First-principles data

| compound | space group | system | experiment | functional | remark | result |
|---|---|---|---|---|---|---|
| In3Ga2Al2As7 | No. 119 | - | - | HSE | - | formation enthalpy -0.45 eV atom⁻¹ |
| Fe4Co5 | No. 139 | - | - | HISS | doubtful: the cell isn't fully relaxed | cell volume per atom 12.3 A^3/atom |
| TaZrMoP3 | No. 146 | - | - | r2SCAN+SOC | - | cell volume per atom 16.2 A^3/atom |
| Cu3Au-type HfPt3 | - | - | - | WC+SOC | - | computed band gap 0.00 eV |
| Cu2O | No. 224 | +1.5% strain applied along the [111] axis | unstrained Cu2O (cuprite, Pn-3m): band gap 2.2 eV | r²SCAN | - | computed lowest direct band-gap energy E_dir 0.768 eV |
| MgZr | P-3m1 | - | - | AM05 | - | average DOS within approximately ±0.2 eV of the Fermi level 0.762 states/eV per atom |
| ZrTi2AgN | P4/mmm | -1% uniaxial strain along [110] | - | r2SCAN+D3(BJ)+SOC | - | average DOS within approximately ±0.2 eV of the Fermi level 0.793 states/eV per atom; E_strain 1.202 meV/atom; uniaxial tensile stress (negative in compression) -2.493 GPa |
| La4Pd2Zn2BC | No. 139 | - | - | PET-MAD-S 1.6 (machine-learned potential) | without LO-TO splitting | highest optical phonon frequency at Γ 757 cm⁻¹ |